## Cu(acac)2 adsorbed on Al-terminated θ-CuAl2(001) precovered with 3.8 CH3 per nm², 1.83 nm² cell, acac: acetylacetonate
rev-vdW-DF2 results
remark: the surface itself rearranges; it may split as it lands; the search may have missed a lower arrangement of the layer
ΔΦ_ads: -0.75 eV
highest harmonic wavenumber of the adsorbate: 3090 cm-1